Computed values

Mg3ZnTe4 (space group P-43m), (110) surface by HSE06, as a correction to r²SCAN+rVV10 -> ionization energy (HSE06) 6.19 eV, EA (HSE06, most stable surface) 3.38 eV